Computed values

| Crystal | Space group | System | Functional | Remark | Surface energy per unit area [J/m^2] |
|---|---|---|---|---|---|
| In2TeS2 | I41md, No. 109 | (110) surface | r2SCAN+rVV10 | - | 0.5 |
| BaZrSe3 | Pnma | (121) surface | r2SCAN+rVV10 | - | 0.7 |
| Ni2Pd5Sb | I4/mmm | (114) surface | DFT-r2SCAN | - | 1.3 |
| barium hexagallate | P63mc, No. 186 | (10-12) surface | DFT-r2SCAN | may be polar | 1.8 |